First-principles data

crystal  symmetry  method  static k value  measured
rhombohedral KNbO3  R3m  PBEsol  44.7  KNbO3 (Amm2): static permittivity 700 (293 K, approximate value)